[r2SCAN+rVV10] fcc Ir(111) / one sheet of h-BN / fcc Ir(111) junction, listed from the bottom up, matched at 13:16:13 surface cells, strained by up to 1.2%, each crystal's close-packed rows turned from the last one's by 14° then 14°, the two leads twinned, taking the sheet's zigzag rows (remark: the same calculation in r2SCAN missed its lab check; an idealized interface): work of adhesion (between the lower Ir and the h-BN) = 0.63 J/m²
[vdW-DF-cx] the bcc W(110) / one sheet of h-BN / bcc W(110) junction, listed from the bottom up, matched at 7:9:7 surface cells, strained by up to 1.6%, each crystal's close-packed rows turned from the last one's by 6° then 6°, taking the sheet's zigzag rows (remark: the same calculation in r2SCAN missed its lab check; an idealized interface; a layer is distorted or partly rebuilt): work of adhesion (between the lower W and the h-BN) = 1.46 J/m²